Calculated properties

According to r2SCANh, tetragonal Zr<sub>3</sub>GeO<sub>8</sub> in I-42m, No. 121 has a net moment of 0.00 μB/atom.

According to r²SCAN, monoclinic CsAsSe<sub>2</sub> in P2<sub>1</sub>/c, No. 14 has a net moment of 0.00 μB/atom.

At the r2SCAN+rVV10 level, rhombohedral CsMg<sub>4</sub>P<sub>3</sub> in R-3m, No. 166 shows a net moment of 0.00 μB/atom.

At the r²SCAN level, tetragonal SrZn<sub>4</sub>Ge<sub>3</sub> in P4/mmm, No. 123 shows a net moment of 0.00 μB/atom.

At the r²SCAN level, tetragonal MgCu<sub>3</sub>Au<sub>4</sub> in I4/mmm, No. 139 shows a net moment of 0.00 μB/atom.

At the r²SCAN level, Sc5Co2 in C2/c shows a net moment of 0.00 μB/atom.

At the HSE06+D3 level, orthorhombic CuPtSbS<sub>2</sub> in Cmc2<sub>1</sub>, No. 36 shows a net moment of 0.00 μB/atom.

At the optB86b-vdW level, RbAgBi2O4 in C2/m shows a net moment of 0.00 μB/atom.

According to r²SCAN, Ba3Fe2WO9 in P63mc has a net moment of 0.00 μB/atom.

At the r2SCANh level, orthorhombic MnSeO<sub>3</sub> (manganese(II) selenite) in Pnma, No. 62 shows a net moment of 0.00 μB/atom.

At the r²SCAN level, triclinic MgSc<sub>2</sub>Zr<sub>4</sub>O<sub>12</sub> in P-1, No. 2 shows a net moment of 0.00 μB/atom.

At the r²SCAN level, orthorhombic Hf<sub>3</sub>Zr<sub>6</sub>O in Cmc2<sub>1</sub>, No. 36 shows a net moment of 0.00 μB/atom.

According to r²SCAN, monoclinic BaBi<sub>2</sub>O<sub>4</sub> in C2/m, No. 12 has a net moment of 0.00 μB/atom.

At the r2SCANh level, MgZnSn2(SO4)6 in R3 shows a net moment of 0.00 μB/atom.

At the r²SCAN level, triclinic Hf<sub>4</sub>ZrC<sub>4</sub> in P-1, No. 2 shows a net moment of 0.00 μB/atom.

At the r2SCAN+rVV10 level, orthorhombic Bi<sub>3</sub>AlS<sub>6</sub> in Cmc2<sub>1</sub>, No. 36 shows a net moment of 0.00 μB/atom.

At the r²SCAN level, LaPtSi in P213 shows a net moment of 0.00 μB/atom.

According to r²SCAN, In2TeSe in R3m has a net moment of 0.00 μB/atom.

According to r2SCAN+U, monoclinic Sr<sub>16</sub>Ni<sub>15</sub>PdO<sub>48</sub> in Cm, No. 8 has a net moment of 0.00 μB/atom.

According to HSE, orthorhombic MgAl<sub>2</sub>SiN<sub>4</sub> in Pmn2<sub>1</sub>, No. 31 has a net moment of 0.00 μB/atom.

At the r2SCAN+rVV10 level, Cu2GaAlTe4 in I-42m shows a net moment of 0.00 μB/atom.

At the r²SCAN level, trigonal Sr<sub>2</sub>SF<sub>2</sub> in P-3m1, No. 164 shows a net moment of 0.00 μB/atom.

According to r²SCAN, rhombohedral HfTa<sub>4</sub>Mo<sub>5</sub> in R-3m, No. 166 has a net moment of 0.00 μB/atom.

At the r²SCAN level, V15WP64 in C2 shows a net moment of 0.01 μB/atom.